We ran r2SCAN meta-GGA on the (001) RhYZn₂ surface (space group Cmcm) and found that its surface energy σ is 1.2 J/m2.
When Cu₁₁O₂₆V₆ (space group P-1) is calculated with r2SCAN+U+rVV10 (remark: the magnetic order is undecided), the maximum local magnetic moment is 0.72 μ_B, the spontaneous magnetization is 0.02 T and the lowest energy among non-FM spin configurations, referenced to FM is -9 meV per magnetic atom.